Computed values

Cs2LaGaCl6 in Fm-3m
functional: r2SCAN + spin-orbit coupling
VB spin splitting: 0.00 meV
spin-splitting coefficient αVB: 0.00 eV Å
conduction-band spin splitting: 0.00 meV
conduction band spin splitting parameter αc: 0.00 eV Å